Computed values

compound & space group & system & theory & remark & E_f [eV] \\
\hline
ordered Mg0.875Zn0.125O & Cm, monoclinic & neutral O monovacancy (site 7 of 8), 32-atom cell, from the pure elements & LDA & doubtful: it includes the strain energy of another functional's geometry & 6.77 \\
MgSc4C2S & P-6m2, hexagonal & neutral Sc monovacancy (6-fold site), 32-atom cell, from the pure elements & HSE06 & doubtful: it includes the strain energy of another functional's geometry & 5.31 \\